formula & case & functional & remark & result \\
\hline
Zr diffusion along the coincidence interface of Cu(001) with TiN(001) & surface cell ratio 13:9, misorientation 33.7°, ε1 = 1.5% and ε2 = 1.5% in TiN & r²SCAN & this method missed its lab check; an idealized interface; may depend on the cell's width & diffusion barrier of the Zr interstitial or interstitialcy along [110] 2.44 eV; diffusion barrier of the Zr interstitial or interstitialcy along [-110] 2.44 eV \\
Zr diffusion along the Σ13 (320)[001] symmetric tilt grain boundary in fcc Cu & - & r²SCAN & this method missed its lab check; may depend on the cell's width & diffusion barrier of the Zr interstitial or interstitialcy along [2-30] 2.25 eV \\